{"compound": "SrTi2Nb2O6", "space_group": "Cmmm, orthorhombic", "system": "N(O) defect (3-fold site), 1 out of 18", "method": "SevenNet-l3i5 (machine-learned potential)", "substitution energy [eV]": 2.92}
{"compound": "MgHg2Zn2Te5", "space_group": "R3m, rhombohedral", "system": "Ga(Hg) defect (site 1 of 2), 1 out of 8", "method": "r2SCAN", "substitution energy [eV]": 0.37}
{"compound": "Y4AsSe3", "space_group": "I4/mmm, tetragonal", "system": "Bi(Y) defect (next to 2 As and 4 Se), 1 out of 16", "method": "SevenNet-0 (machine-learned potential)", "substitution energy [eV]": 3.49}
{"compound": "YPdGe2", "space_group": "P21/m", "system": "Hf substituting for Y, 1 in 8", "method": "PBEsol", "substitution energy [eV]": 1.59}
{"compound": "Cu2HgGeSe2Te2", "space_group": "C2, monoclinic", "system": "Cl(Te) defect, 1 out of 8", "method": "BEEF-vdW", "remark": "doubtful: it includes the strain energy of another functional's geometry", "substitution energy [eV]": -0.34}
{"compound": "Sr2Au4CuSi3", "space_group": "P-4m2", "system": "Ni substituting for Au (site 2 of 3), 1 in 12", "method": "OFR2", "remark": "doubtful: it includes the strain energy of another functional's geometry", "substitution energy [eV]": 0.02}
{"compound": "PdNb2Te6", "system": "Sn(Nb) defect in a sheet, 1 out of 6", "method": "rev-vdW-DF2", "remark": "doubtful: it includes the strain energy of another functional's geometry", "substitution energy [eV]": 2.23}
{"compound": "Nb2Fe3Co", "space_group": "P63/mmc, hexagonal", "system": "Al(Fe) defect, 1 out of 18", "method": "SevenNet-0 (machine-learned potential)", "substitution energy [eV]": -0.67}
{"compound": "HfPtSi", "space_group": "Pnma, orthorhombic", "system": "Fe(Pt) defect, 1 out of 8", "method": "PBEsol", "remark": "doubtful", "substitution energy [eV]": 1.10}
{"compound": "Cd2InVAs4", "space_group": "I-4, tetragonal", "system": "W(V) defect, 1 out of 4", "method": "PET-OMAD-S (machine-learned potential)", "substitution energy [eV]": 1.10}
{"compound": "Heusler NbRu2Al", "system": "Mg(Al) defect, 1 out of 8", "method": "HSE06", "substitution energy [eV]": 2.03}
{"compound": "ZrTi3Mn2", "space_group": "P4/mmm, tetragonal", "system": "substitutional vanadium impurity at the Mn site, 1 out of 8", "method": "PBEsol", "substitution energy [eV]": 0.98}
{"compound": "CaCu2O4", "space_group": "Pmna", "system": "Zn substituting for Cu, 1 in 8", "method": "PET-OMat-S (machine-learned potential)", "substitution energy [eV]": -0.34}
{"compound": "Ga2Al2PAs3", "space_group": "Amm2, orthorhombic", "system": "Cd(Al) defect (next to 2 As and 2 P), 1 out of 8", "method": "r2SCAN", "substitution energy [eV]": 1.76}
{"compound": "YRh2NiB", "space_group": "P2/m, monoclinic", "system": "Mn(Ni) defect, 1 out of 6", "method": "HSE06", "substitution energy [eV]": 1.18}
{"compound": "Sr3CaAg4", "space_group": "P4/mmm, tetragonal", "system": "Cd(Ag) defect, 1 out of 16", "method": "PBEsol", "substitution energy [eV]": -0.09}
{"compound": "Ta5Si3", "space_group": "Fmmm, orthorhombic", "system": "Cr(Si) defect (9-fold site), 1 out of 12", "method": "PET-OMat-S (machine-learned potential)", "substitution energy [eV]": 2.55}
{"compound": "Sn2GeSiO8", "space_group": "C2", "system": "Sb substituting for Sn, 1 in 4", "method": "MACE-MPA-0 (machine-learned potential)", "remark": "doubtful: it relaxed to a cell whose proportions differ from the given one's by over 8%", "substitution energy [eV]": 0.64}
{"compound": "BaGaSnH", "space_group": "P3m1, trigonal", "system": "Bi(Sn) defect, 1 out of 9", "method": "AM05", "remark": "doubtful: it includes the strain energy of another functional's geometry", "substitution energy [eV]": 0.15}
{"compound": "GeSi4C2", "space_group": "Cm, monoclinic", "system": "Al(Si) defect (site 5 of 8), 1 out of 24", "method": "BEEF-vdW", "substitution energy [eV]": 0.77}
{"compound": "Ti8SiC3", "space_group": "R-3m, rhombohedral", "system": "Hf(Ti) defect (3-fold site), 1 out of 16", "method": "PET-OMat-S (machine-learned potential)", "substitution energy [eV]": -0.36}
{"compound": "Ag2In2GeSe6", "space_group": "Cc, monoclinic", "system": "Al(Ge) defect, 1 out of 4", "method": "PET-OMat-S (machine-learned potential)", "substitution energy [eV]": -0.94}
{"compound": "Ge5Si7", "space_group": "P2, monoclinic", "system": "Ga(Ge) defect (site 1 of 3), 1 out of 10", "method": "HSE06", "remark": "doubtful: it includes the strain energy of another functional's geometry", "substitution energy [eV]": 0.71}
{"compound": "BaTiO3", "space_group": "C2221, orthorhombic", "system": "Sb(Ti) defect (site 2 of 2), 1 out of 6", "method": "HSE06", "remark": "doubtful: it includes the strain energy of another functional's geometry", "substitution energy [eV]": 6.73}
{"compound": "CuMoO4-III", "space_group": "P-1", "system": "Sb substituting for Cu, 1 in 4", "method": "HSE06", "remark": "not the ground state; doubtful: it includes the strain energy of another functional's geometry", "substitution energy [eV]": 0.68}
{"compound": "BaMg6Zn4", "space_group": "P-6m2, hexagonal", "system": "In(Zn) defect (8-fold site), 1 out of 12", "method": "PBEsol", "substitution energy [eV]": -0.30}
{"compound": "6R-TaSe2", "system": "Sn(Ta) defect (site 2 of 2), 1 out of 8", "method": "rMS-RPBEl", "remark": "doubtful: it includes the strain energy of another functional's geometry", "substitution energy [eV]": 3.15}
{"compound": "L12 VCo3", "system": "Al(Co) defect, 1 out of 24", "method": "PBEsol", "substitution energy [eV]": -0.34}
{"compound": "In2S3", "space_group": "P1, triclinic", "system": "Sb(S) defect (site 2 of 3), 1 out of 21", "method": "rVV10", "substitution energy [eV]": 2.34}
{"compound": "1T-PtSe2", "space_group": "P-3m1", "system": "Sb substituting for Pt, 1 in 9", "method": "r2SCAN", "remark": "doubtful: it includes the strain energy of another functional's geometry", "substitution energy [eV]": 0.95}
{"compound": "orthorhombic ZnSiN2", "space_group": "Pna21", "system": "Ag substituting for Zn, 1 in 8", "method": "HSE06", "remark": "doubtful: it includes the strain energy of another functional's geometry", "substitution energy [eV]": 3.99}
{"compound": "MgSc3Ru2", "space_group": "P4/mmm, tetragonal", "system": "Ni(Ru) defect, 1 out of 8", "method": "r2SCAN+rVV10", "substitution energy [eV]": 0.31}